Computed values

At the LDA level, YZnNiGe2 (space group I-4m2) shows a density of states within about 0.2 eV of the Fermi level of 0.233 states/eV per atom.